DFT results

crystal  system  functional  remark  result
interstitial H near the interface of amorphous La2O3 on amorphous SiO2  1.6 Å into the amorphous La2O3 from interface 1, bonded to 1 La + 1 O at charge +1, bonded to 3 La at charge -1  DFT-r2SCAN  one site in one model; one charge is only metastable; the H stays a proton, with its electrons on the stack's own atoms; its depth differs with its charge; the same calculation in HSE06 missed its lab check  (+1/0) charge transition level above the a-La2O3 VBM 3.98 eV
fluorinated α-phase Al2O3(0001) with 10.2 F per square nanometre  reaction Al* + 3 F* + CH4(g) → Al vacancy + AlF2(CH3)(g) + HF(g) at a top Al atom (originally bonded to 3 F and 3 O), with surface reconstruction, 1.37 nm² surface cell  rev-vdW-DF2//r2SCAN+rVV10  r2SCAN+rVV10 missed its lab check on which materials etch; the surface has many rebuilt forms, and lower ones may exist  overall reaction energy per atom removed 5.75 eV